Simulation summary

C4 Mo2 Nb1 Si1 (#156), substitutional As impurity at the C site (next to 3 Nb and 1 Si), 1 in 16 by OFR2 => density of states within about 0.4 eV of the Fermi level 0.505 states/eV per atom
Sb4 Zr5 (#193) by SCAN => density of states within about 0.4 eV of the Fermi level 0.570 states/eV per atom
LaAu2Zn2 (I4/mmm), Mg substituting for Zn, 1 in 10 by PBEsol => density of states within about 0.4 eV of the Fermi level 0.550 states/eV per atom
Ta3W5C3N5 (Pm) by PBEsol => density of states within about 0.4 eV of the Fermi level 0.454 states/eV per atom
Ba2 Cu1 Sr2 (#123) by r2SCAN+rVV10 => density of states within about 0.4 eV of the Fermi level 1.039 states/eV per atom
RuRh7 (Fm-3m), neutral Rh vacancy (next to 10 Rh and 2 Ru), 32-atom cell by BLYP => density of states within about 0.4 eV of the Fermi level 1.376 states/eV per atom
Co1 Ni5 Si6 (#25), neutral antisite Ni on the Co sublattice, 48-atom cell by r2SCAN => density of states within about 0.4 eV of the Fermi level 0.240 states/eV per atom
NbRu2Al (Fm-3m), Si substituting for Al, 1 in 8 by optB88-vdW => density of states within about 0.4 eV of the Fermi level 0.291 states/eV per atom
Sn2 Ta5 V1 (#115) by TM => density of states within about 0.4 eV of the Fermi level 1.065 states/eV per atom
MgYSc2O (P4/mmm), neutral Sc interstitial, 30-atom cell by LDA => density of states within about 0.4 eV of the Fermi level 0.835 states/eV per atom
CuAl2-type Ta2Ni (I4/mcm), Bi substituting for Ta, 1 in 16 by BEEF-vdW => density of states within about 0.4 eV of the Fermi level 0.904 states/eV per atom
Fe1 Ga1 Se8 V3 (#160), neutral vacant vanadium site, 26-atom cell by r2SCAN (remark: doubtful: the cells may differ in a second way, such as a distortion that only some of them made, so their differences needn't come from the stated change) => density of states within about 0.4 eV of the Fermi level 0.337 states/eV per atom, spin polarisation near the Fermi level 36.96 %, net spin moment of the cell 11 μB, largest spin moment on one atom 2.772 μB
In1 Pd1 Ti1 Zr1 (#99) by PBEsol => density of states within about 0.4 eV of the Fermi level 1.016 states/eV per atom
Nb10 Ta1 (#12) by r2SCAN => density of states within about 0.4 eV of the Fermi level 1.358 states/eV per atom
TaRh4 (I4/mmm) by rMS-RPBEl => density of states within about 0.4 eV of the Fermi level 1.044 states/eV per atom
Ca3 Mg1 Sr1 (#221), substitutional Sc impurity at the Sr site, 1 in 6 by PBEsol => density of states within about 0.4 eV of the Fermi level 1.164 states/eV per atom
Au1 Nb6 Ru1 (#200) by HISS => density of states within about 0.4 eV of the Fermi level 0.583 states/eV per atom
Mn3Sn (P63/mmc), As substituting for Sn, 1 in 6 by HSE06 => density of states within about 0.4 eV of the Fermi level 0.490 states/eV per atom, spin polarisation near the Fermi level -55.49 %, net spin moment of the cell 76.13 μB, largest spin moment on one atom 4.302 μB
C1 Hf6 O2 (#162) by r2SCAN => density of states within about 0.4 eV of the Fermi level 0.639 states/eV per atom, shear modulus (Hill average) 84.69 GPa, Young's modulus (Hill average) 219.6 GPa, elastic constant C11 304.0 GPa, elastic constant C12 121.0 GPa, elastic constant C13 113.2 GPa
Sn3 Yb5 (#140), neutral C interstitial defect, 32-atom cell by v2-sregTM => density of states within about 0.4 eV of the Fermi level 0.668 states/eV per atom
Au1 Co2 Te4 (#141), neutral O interstitial defect, 28-atom cell by PBEsol => density of states within about 0.4 eV of the Fermi level 0.419 states/eV per atom
Cu4 Pd5 (#139), neutral vacant Pd site (next to 6 Cu and 6 Pd), 27-atom cell by BEEF-vdW => density of states within about 0.4 eV of the Fermi level 0.872 states/eV per atom
As1 Cu1 Pd2 (#225), substitutional Ni impurity at the Cu site, 1 in 8 by r2SCAN+SOC => density of states within about 0.4 eV of the Fermi level 0.429 states/eV per atom
Au1 Hf2 N1 (#194), substitutional Sb impurity at the Au site, 1 in 8 by r2SCAN => density of states within about 0.4 eV of the Fermi level 0.387 states/eV per atom